Calculated properties

At the PET-MAD-S 1.6 (machine-learned potential) level, GaAl2As3 in I-4m2 shows a Hill shear modulus of 39.85 GPa, a polycrystalline Young's modulus (Hill) of 99.70 GPa, an isotropic Poisson ratio (VRH) of 0.251, an estimated Vickers hardness (empirical correlation) of 6.017 GPa, a speed of sound (longitudinal, polycrystalline) of 5.335 km/s and a speed of sound (shear waves, polycrystal) of 3.076 km/s.